## monoclinic CaLaAlTiO₆ (010) [Pc]
DFT (r2SCAN) results
ionization potential (IP): 6.2 eV

## triclinic Ni₅OF₈ (102̄) [P1̄], slab: large
the study of adsorption in HSE06 (starting from r2SCAN's structures) results
HSE06 adsorption energy of CO: -0.86 eV

## pseudowollastonite-type BaGeO3 [C2/c]
DFT (r2SCAN) results
shear elastic modulus: 30 GPa
elastic modulus: 78 GPa

## cubic Ba₂MgPoO₆ [Fm3̄m]
DFT (r2SCAN) results
magnetization M: 0.0 μB/atom

## Ta8W4AsS23 [Cm]
DFT (r2SCAN) results
volume per atom: 20 Å^3/atom

## tetragonal TiNbAl [I4mm]
DFT (PBEsol) results
E_form: -0.2 eV atom⁻¹

## orthorhombic AcCu₃ (110) [Pnma]
r2SCAN+rVV10 results
work function: 2.9 eV

## cubic LiCdAl₃P₄ [P4̄3m]
hybrid DFT (HSE06) results
calculated band gap: 2.4 eV

## triclinic Ag₈HgCdIn₇AsTe₇S₇ [P1], spin-unpolarized
HSEsol results
calculated band gap: 1.2 eV

## orthorhombic Ni₃N (010) [Cmmm]
DFT (r2SCAN) results
remark: on (010), O next to Ni, H to N
activation barrier E_a for dissociative adsorption of H₂O(g) calculated with the r2SCAN functional: 0.57 eV
r²SCAN barrier height ΔE‡ for dissociating adsorbed H₂O: 0.89 eV
r²SCAN transition state energy for dissociative chemisorption of H₂O: 0.57 eV
E_FS(H₂O dissociation, adjacent fragments, r²SCAN): 0.47 eV

## trigonal LuAlS₃ (0001) [P3̄m1]
r2SCAN+rVV10 results
semilocal IP: 5.05 eV
semilocal electron affinity χ = E_vac − E_C: 3.22 eV

## Ca2Zn2As2S [R-3m]
r2SCAN+rVV10 results
E_form: -1.3 eV atom⁻¹

## Ba3InRu2O9 [P63/mmc]
DFT (r2SCAN) results
largest atomic magnetic moment: 1.37 Bohr magnetons
saturation magnetization: 0.00 T
lowest energy among non-FM spin configurations, referenced to FM: -10 meV per magnetic atom

## triclinic MnReO₅ [P1̄]
DFT (r2SCAN) results
crystal elongation from the Wulff construction: 1.42
flatness of the equilibrium crystal habit: 1.79
percentage of total facet area from the dominant form in the equilibrium morphology: 45 %
weighted surface energy of the Wulff shape: 0.35 J m-2
E_f of a 5 nm nanoparticle: -1.775 eV atom⁻¹
sphericity of the Wulff shape: 0.78

## tetragonal LiCuCdSiS₄ [I4̄]
HSEsol results
calculated smallest direct gap: 3.27 eV
calculated E_g^SOC: 3.21 eV
mass density: 3.64 g/cc
E_hull (compound itself excluded from the hull): 24 meV per atom

## orthorhombic SrCaCu₄ [Imm2]
DFT (r2SCAN) results
bulk modulus: 56 GPa

## Hf2N2Te [P-3m1]
DFT (r2SCAN) results
mass density: 10.41 g/cc
E_hull (compound itself excluded from the hull): 13 meV per atom
cohesive energy of the solid: 6.54 eV atom⁻¹
electronic density of states at the Fermi level N(E_F): 0.10 per eV per atom

## triclinic Ba₂₀OTe₁₉ [P1̄]
DFT (r2SCAN) results
magnetization M: 0.0 μB/atom

## Lu2Hf3N6 [C2/m]
DFT (PBEsol) results
calculated smallest direct gap: 0.86 eV
calculated E_g^SOC: 0.25 eV

## cubic Ba₂GaSbO₆ [Fm3̄m]
DFT (r2SCAN) results
mass density: 7.13 g/cc
E_hull (compound itself excluded from the hull): -7 meV per atom
cohesive energy of the solid: 5.07 eV atom⁻¹

## YHF2 [P21/m]
hybrid DFT (HSE06) results
volume per atom: 11 Å^3/atom

## orthorhombic Rb₂NiAs₂ [Cmcm]
hybrid DFT (HSE06) results
calculated smallest direct gap: 1.59 eV
calculated E_g^SOC: 1.55 eV

## Zn4Se3S [P-43m]
hybrid DFT (HSE06) results
calculated smallest direct gap: 2.50 eV
mass density: 4.93 g/cc
E_hull (compound itself excluded from the hull): 8 meV per atom

## tetragonal CuCd₂ZnS₄ (114) [I4̄2m]
DFT (r2SCAN) results
surface energy: 0.5 J m-2